Calculated properties

| Formula | Theory | Remark | Result |
|---|---|---|---|
| N2 on Se's site in free-standing monolayer 2H-MoSe2 | r2SCAN+rVV10 | - | preferred charge state when the Fermi level lies at the middle of the band gap 0.00 e |
| Au adsorbed on free-standing single-layer h-BN | dielectric-dependent range-separated hybrid r2SCAN | - | preferred charge state when the Fermi level lies at the middle of the band gap 0.00 e; q_max (stable charge states) 1 e; minimum stable charge state -1 e |
| an adatom of P on free-standing monolayer phosphorene | HSE06 hybrid DFT | - | preferred charge state when the Fermi level lies at the middle of the band gap 0.00 e; q_max (stable charge states) 1 e; minimum stable charge state -1 e |
| free-standing 2H-WS2 monolayer with Fe at the S site | rev-vdW-DF2 | - | preferred charge state when the Fermi level lies at the middle of the band gap 0.00 e |
| free-standing 2H-WSe2 monolayer with Te at the Se site | dielectric-dependent range-separated hybrid r2SCAN | - | preferred charge state when the Fermi level lies at the middle of the band gap 0.00 e; unique stable charge state 0.00 e |
| N_S defect in a free-standing 1T-HfS2 monolayer | r2SCAN+rVV10 | - | preferred charge state when the Fermi level lies at the middle of the band gap -1 e |
| adatom of H on free-standing pentagonal monolayer PdS2 | r2SCAN+rVV10 | - | preferred charge state when the Fermi level lies at the middle of the band gap 0.00 e |
| free-standing 2H-MoS2 monolayer with Pb at the S site | dielectric-dependent range-separated hybrid r2SCAN | - | preferred charge state when the Fermi level lies at the middle of the band gap 0.00 e; q_max (stable charge states) 1 e; minimum stable charge state -1 e |
| interstitial B inside the layer in free-standing monolayer 2H-MoTe2 | HSE06 hybrid DFT | - | preferred charge state when the Fermi level lies at the middle of the band gap 0.00 e; q_max (stable charge states) 1 e; minimum stable charge state -1 e |
| O on Se's site in free-standing monolayer GeSe (puckered) | dielectric-dependent range-separated hybrid r2SCAN | - | preferred charge state when the Fermi level lies at the middle of the band gap 0.00 e; q_max (stable charge states) 0.00 e; minimum stable charge state -2 e |
| Zn on Sn's site in free-standing monolayer 1T-SnS2 | rev-vdW-DF2 | a further charge may be stable | preferred charge state when the Fermi level lies at the middle of the band gap 0.00 e |
| vacancy of Se beside a vacancy of Se across the layer in free-standing monolayer SnSe (puckered) | HSE06 hybrid DFT | - | preferred charge state when the Fermi level lies at the middle of the band gap 0.00 e; q_max (stable charge states) 2 e; minimum stable charge state -2 e |
| adatom of O on free-standing pentagonal monolayer PdSe2 | dielectric-dependent range-separated hybrid r2SCAN | a charge is only barely stable | preferred charge state when the Fermi level lies at the middle of the band gap 0.00 e; q_max (stable charge states) 0.00 e; minimum stable charge state -1 e |
| freestanding buckled arsenene monolayer with one adsorbed H atom | r2SCAN+rVV10 | - | preferred charge state when the Fermi level lies at the middle of the band gap 0.00 e |
| substitutional O on the Se site of freestanding single-layer Janus WSSe (2H phase) | HSE06 hybrid DFT | - | preferred charge state when the Fermi level lies at the middle of the band gap 0.00 e; unique stable charge state 0.00 e |
| Re on Pt's site in free-standing monolayer 1T-PtSe2 | r2SCAN+rVV10 | - | preferred charge state when the Fermi level lies at the middle of the band gap 0.00 e |